Task: estimate the r2SCAN+U result for trigonal CaF6MgV (space group P-31c, no. 163).
Answer: electron density of states mass 0.35 m_e, effective density of conduction states at 300 K 5.3e+18 per cm³, distance to the next conduction band of its spin 1.16 eV, distance to the conduction bottom of the other spin 0.26 eV, hole density of states mass 43 m_e and effective density of valence states at 300 K 7e+21 per cm³

Task: estimate the r2SCAN+U result for cubic O4SiV2 (space group Fd-3m, no. 227).
Answer: electron density of states mass 1.4 m_e, effective density of conduction states at 300 K 4.1e+19 per cm³, distance to the next conduction band of its spin 0.33 eV, hole mass 4.9 m_e, hole density of states mass 7.6 m_e and effective density of valence states at 300 K 5.3e+20 per cm³

Q: What does r2SCAN+U+rVV10 give for orthorhombic Br4MnSr (space group Cccm, no. 66)?
A: The electron density of states mass is 3.3 m_e, the effective density of conduction states at 300 K is 1.5e+20 per cm³, the distance to the next conduction band of its spin is 0.13 eV, the hole mass is 1.6 m_e, the hole density of states mass is 5.4 m_e and the effective density of valence states at 300 K is 3.2e+20 per cm³.

Q: What does r²SCAN give for tetragonal BaMgO2 (space group P4/nmm, no. 129)?
A: The electron density of states mass is 0.56 m_e, the effective density of conduction states at 300 K is 1.1e+19 per cm³, the distance to the next conduction band is 1.65 eV, the hole mass is 1.5 m_e, the hole density of states mass is 14 m_e and the effective density of valence states at 300 K is 1.2e+21 per cm³.

Q: What does r²SCAN give for tetragonal MgO6RuSb (space group P4_2nm, no. 102)?
A: The electron density of states mass is 2.2 m_e, the effective density of conduction states at 300 K is 8e+19 per cm³, the distance to the next conduction band of its spin is 0.27 eV, the hole mass is 5.1 m_e, the hole density of states mass is 9.1 m_e and the effective density of valence states at 300 K is 6.9e+20 per cm³.

Q: What does r²SCAN give for orthorhombic CdF8IrLi2 (space group Cmmm, no. 65)?
A: The electron density of states mass is 23 m_e, the effective density of conduction states at 300 K is 2.7e+21 per cm³, the distance to the next conduction band of its spin is 2.57 eV, the distance to the conduction bottom of the other spin is 2.28 eV, the hole mass is 7.8 m_e and the hole density of states mass is 5.7 m_e.

Task: estimate the r2SCAN+U result for monoclinic Mo3O8Tl (space group C2/m, no. 12).
Answer: electron density of states mass 4.5 m_e, effective density of conduction states at 300 K 2.4e+20 per cm³, distance to the next conduction band of its spin 0.08 eV, hole mass 3.4 m_e, hole density of states mass 7.4 m_e and effective density of valence states at 300 K 5.1e+20 per cm³

Task: estimate the r²SCAN result for monoclinic GaMnO8Pa2 (space group C2/m, no. 12).
Answer: electron density of states mass 3.3 m_e, effective density of conduction states at 300 K 1.5e+20 per cm³, distance to the next conduction band of its spin 0.82 eV, hole mass 3.3 m_e, hole density of states mass 9.8 m_e and effective density of valence states at 300 K 7.7e+20 per cm³

Q: What does r2SCAN+rVV10 give for monoclinic BiDy2Na3Te6 (space group C2/m, no. 12)?
A: The electron density of states mass is 1.3 m_e, the effective density of conduction states at 300 K is 3.8e+19 per cm³, the distance to the next conduction band is 0.11 eV, the hole mass is 1.3 m_e, the hole density of states mass is 2.1 m_e and the effective density of valence states at 300 K is 7.9e+19 per cm³.

Q: What does r²SCAN give for monoclinic As3H2NaO12Zn3 (space group C2/c, no. 15)?
A: The electron density of states mass is 0.36 m_e, the effective density of conduction states at 300 K is 5.3e+18 per cm³, the distance to the next conduction band is 1.96 eV, the hole mass is 2.3 m_e, the hole density of states mass is 4.0 m_e and the effective density of valence states at 300 K is 2e+20 per cm³.

Q: What does r2SCAN+rVV10 give for monoclinic PrScTe4Tl2 (space group P2/m, no. 10)?
A: The electron density of states mass is 1.5 m_e, the effective density of conduction states at 300 K is 4.6e+19 per cm³, the distance to the next conduction band is 0.19 eV, the hole mass is 0.20 m_e, the hole density of states mass is 0.20 m_e and the effective density of valence states at 300 K is 2.3e+18 per cm³.

Task: estimate the r²SCAN result for PbFCl-type FNdSe.
Answer: electron density of states mass 0.45 m_e, effective density of conduction states at 300 K 7.5e+18 per cm³, distance to the next conduction band 1.37 eV, hole mass 0.55 m_e, hole density of states mass 1.6 m_e and effective density of valence states at 300 K 4.9e+19 per cm³

Q: What does r2SCAN+rVV10 give for monoclinic AmKSe4Si (space group P2_1, no. 4)?
A: The electron density of states mass is 4.8 m_e, the effective density of conduction states at 300 K is 2.6e+20 per cm³, the distance to the next conduction band of its spin is 0.00 eV, the distance to the conduction bottom of the other spin is 2.46 eV, the hole mass is 2.5 m_e and the hole density of states mass is 4.4 m_e.

Task: estimate the r2SCAN+rVV10 result for rhombohedral Br8CaNa3Tl3 (space group R-3m, no. 166).
Answer: electron density of states mass 0.56 m_e, effective density of conduction states at 300 K 1.1e+19 per cm³, distance to the next conduction band 0.61 eV, hole mass 0.85 m_e, hole density of states mass 1.2 m_e and effective density of valence states at 300 K 3.2e+19 per cm³

Task: estimate the r2SCAN+rVV10 result for CaSn2N2 (space group R-3m).
Answer: electron density of states mass 2.8 m_e, effective density of conduction states at 300 K 1.2e+20 per cm³, distance to the next conduction band 0.42 eV, hole mass 0.58 m_e, hole density of states mass 1.2 m_e and effective density of valence states at 300 K 3.1e+19 per cm³

Task: estimate the r2SCAN+rVV10 result for monoclinic GdP2S7Tl2 (space group C2/m, no. 12).
Answer: electron density of states mass 1.4 m_e, effective density of conduction states at 300 K 4.1e+19 per cm³, distance to the next conduction band of its spin 0.10 eV, distance to the conduction bottom of the other spin 0.04 eV, hole mass 1.3 m_e and hole density of states mass 1.8 m_e

Task: estimate the r2SCAN+rVV10 result for monoclinic AgBr6K2Rb3 (space group C2/m, no. 12).
Answer: electron density of states mass 0.39 m_e, effective density of conduction states at 300 K 6.2e+18 per cm³, distance to the next conduction band 2.31 eV, hole mass 13 m_e, hole density of states mass 19 m_e and effective density of valence states at 300 K 2e+21 per cm³

Q: What does r2SCAN+rVV10 give for monoclinic C8H16CaO9P2 (space group C2/c, no. 15)?
A: The electron density of states mass is 3.0 m_e, the effective density of conduction states at 300 K is 1.3e+20 per cm³, the distance to the next conduction band is 0.16 eV, the hole mass is 12 m_e, the hole density of states mass is 7.3 m_e and the effective density of valence states at 300 K is 5e+20 per cm³.

Task: estimate the r2SCAN+U result for orthorhombic LiNiO4Pd (space group Imma, no. 74).
Answer: electron density of states mass 4.8 m_e, effective density of conduction states at 300 K 2.6e+20 per cm³, distance to the next conduction band of its spin 0.00 eV, distance to the conduction bottom of the other spin 0.92 eV, hole mass 2.3 m_e and hole density of states mass 2.1 m_e

Task: estimate the r²SCAN result for arsenopyrite-type RuSbTe.
Answer: electron density of states mass 2.4 m_e, effective density of conduction states at 300 K 9.3e+19 per cm³, distance to the next conduction band 0.43 eV, hole mass 1.0 m_e, hole density of states mass 1.6 m_e and effective density of valence states at 300 K 5e+19 per cm³

Task: estimate the r²SCAN result for triclinic O3W (space group P-1, no. 2).
Answer: electron density of states mass 1.6 m_e, effective density of conduction states at 300 K 5.2e+19 per cm³, distance to the next conduction band 0.00 eV, hole mass 3.0 m_e, hole density of states mass 6.0 m_e and effective density of valence states at 300 K 3.7e+20 per cm³

Q: What does r2SCAN+rVV10 give for monoclinic Na2PaTe4Tl (space group P2/m, no. 10)?
A: The electron density of states mass is 10 m_e, the effective density of conduction states at 300 K is 8.5e+20 per cm³, the distance to the next conduction band is 0.03 eV, the hole mass is 0.81 m_e, the hole density of states mass is 1.1 m_e and the effective density of valence states at 300 K is 2.9e+19 per cm³.

Q: What does r²SCAN give for monoclinic Cu2S3Ti (space group C2/m, no. 12)?
A: The electron density of states mass is 2.6 m_e, the effective density of conduction states at 300 K is 1e+20 per cm³, the distance to the next conduction band is 0.39 eV, the hole mass is 0.89 m_e, the hole density of states mass is 1.8 m_e and the effective density of valence states at 300 K is 6.3e+19 per cm³.

Q: What does r²SCAN give for Cs2ThW3O12 (space group R-3m)?
A: The electron density of states mass is 4.5 m_e, the effective density of conduction states at 300 K is 2.4e+20 per cm³, the distance to the next conduction band is 0.00 eV, the hole mass is 2.2 m_e, the hole density of states mass is 2.4 m_e and the effective density of valence states at 300 K is 9.4e+19 per cm³.

Q: What does r²SCAN give for monoclinic DyN4Tb2Y (space group P2/m, no. 10)?
A: The electron density of states mass is 0.56 m_e, the effective density of conduction states at 300 K is 1e+19 per cm³, the distance to the next conduction band is 0.00 eV, the hole mass is 0.49 m_e, the hole density of states mass is 1.2 m_e and the effective density of valence states at 300 K is 3.2e+19 per cm³.

Task: estimate the r²SCAN result for rhombohedral LaOSbZn (space group R-3m, no. 166).
Answer: electron density of states mass 0.93 m_e, effective density of conduction states at 300 K 2.2e+19 per cm³, distance to the next conduction band 0.48 eV, hole mass 0.41 m_e, hole density of states mass 1.0 m_e and effective density of valence states at 300 K 2.6e+19 per cm³

Q: What does r2SCAN+U give for tetragonal HfLi2MnO4 (space group I-4m2, no. 119)?
A: The electron density of states mass is 1.4 m_e, the effective density of conduction states at 300 K is 4.3e+19 per cm³, the distance to the next conduction band of its spin is 0.75 eV, the hole mass is 14 m_e, the hole density of states mass is 19 m_e and the effective density of valence states at 300 K is 2e+21 per cm³.

Q: What does r2SCAN+U give for monoclinic Mn6NaO24P7 (space group P2_1/m, no. 11)?
A: The electron density of states mass is 0.50 m_e, the effective density of conduction states at 300 K is 9e+18 per cm³, the distance to the next conduction band of its spin is 0.00 eV, the hole mass is 4.6 m_e, the hole density of states mass is 5.2 m_e and the effective density of valence states at 300 K is 2.9e+20 per cm³.

Task: estimate the r²SCAN result for orthorhombic Ac2BaN5Np (space group Immm, no. 71).
Answer: electron density of states mass 7.0 m_e, effective density of conduction states at 300 K 4.7e+20 per cm³, distance to the next conduction band 0.41 eV, hole mass 0.74 m_e, hole density of states mass 0.90 m_e and effective density of valence states at 300 K 2.1e+19 per cm³

Q: What does r²SCAN give for NaCuCdS2 (space group P3m1)?
A: The electron density of states mass is 0.19 m_e, the effective density of conduction states at 300 K is 2.1e+18 per cm³, the distance to the next conduction band is 1.56 eV, the hole mass is 0.65 m_e, the hole density of states mass is 2.4 m_e and the effective density of valence states at 300 K is 9.6e+19 per cm³.

Q: What does r2SCAN+rVV10 give for orthorhombic Cl3SU (space group Imma, no. 74)?
A: The electron density of states mass is 14 m_e, the effective density of conduction states at 300 K is 1.3e+21 per cm³, the distance to the next conduction band of its spin is 0.00 eV, the hole density of states mass is 31 m_e, the effective density of valence states at 300 K is 4.3e+21 per cm³ and the distance to the next valence band of its spin is 0.00 eV.

Task: estimate the r2SCAN+U result for Rb2AgCoO4 (space group Amm2).
Answer: electron density of states mass 2.0 m_e, effective density of conduction states at 300 K 7.2e+19 per cm³, distance to the next conduction band of its spin 0.64 eV, hole mass 49 m_e, hole density of states mass 26 m_e and effective density of valence states at 300 K 3.4e+21 per cm³